DFT results

Within r2SCAN+rVV10, an isolated Cl2 molecule on a freestanding monolayer of hexagonal BN with a four-atom nanopore (one nitrogen atom and its three neighbors missing) whose 6 rim atoms are replaced by oxygen (in its well within the opening) is found to have a distance of its centre of mass from the sheet's mid-plane of 0.01 Å, a lateral distance of its centre of mass from the defect's centre of 0.02 Å, an acute angle between the molecule's axis and the sheet's normal of 10 degrees, a Bader charge of the molecule of 0.01 e, a shortest distance from the molecule's Cl to the sheet's O of 2.77 Å and a Cl-Cl bond length in the molecule of 1.986 Å.